Simulation summary

V_Si near the interface of HfO2/SiO2 on Si(110), 6.5 Å into the Si from interface 4, the lower (110) face of Si against SiO2, at a site bonded to 4 Si by HSE06 hybrid DFT (remark: one site in one model; a nearby site is lower; a lower state of another sort isn't counted; this method missed its lab check) => vertical CTL (+1 → 0) referenced to the Si VBM 0.28 eV, relaxation energy after the vertical transition from charge +1 to 0 0.23 eV, mass-weighted distortion ΔQ (+1/0) 7.1 amu^½ Å
O_i close to the Si(001)–HfO2 boundary, 0.9 Å into the amorphous HfO2 from interface 2, the lower (001) face of Si against HfO2, bonded to 1 Hf + 1 Si at charge 0, bonded to 1 Hf + 1 Si at charge -2 by HSE06 hybrid DFT (remark: one site in one model; a metastable level; its rebonding leaves an atom further out short of a bond; this method missed its lab check; includes rebonding) => vertical CTL (-2 → -1) referenced to the Si VBM -0.18 eV, relaxation energy after the vertical transition from charge -2 to -1 0.36 eV, mass-weighted distortion ΔQ (-1/-2) 19.1 amu^½ Å